When a pair made of Al on the Ga site and a vacancy on the In sublattice in InGaZnO4 (IGZO) (No. 10) (Ga and Zn ordered in rows, charge -3, on the In site with 6 O at 2.15 to 2.21 Å, atom: O with 1 Al at 1.78 Å and 2 In at 2.12 Å, 1.8 Å from the defect) is calculated with HSE06 ΔSCF on r2SCAN geometries (remark: such values missed their lab check), the core-level O 1s binding-energy shift (relative to the same site in the perfect crystal) is -1.71 eV and the core-level O 1s binding-energy shift (relative to the mean over O's sites in the perfect crystal) is -1.81 eV.